Simulation summary

Task: estimate the vdW-DF result for ordered Cd0.75Hg0.25S0.75Te0.25 in R3m, No. 160.
Answer: electron band mass 0.05 m0